HfSn₂SiO₈ (space group Pmmm), +2% biaxial strain in the (001) plane by PBEsol -> hole effective mass (harmonic mean over directions) 1.986 m0, elastic strain energy 15.40 meV per atom, mean biaxial stress (tension positive) 10.89 GPa
14H-SiC (space group P3m1), -0.8% uniaxial strain along [1-100] by r²SCAN -> hole effective mass (harmonic mean over directions) 0.731 m0, elastic strain energy 1.057 meV per atom, uniaxial stress (tension positive) -4.026 GPa [experimental value: unstrained SiC (α, P63mc): hole mass = 1 m_e (weighted average)]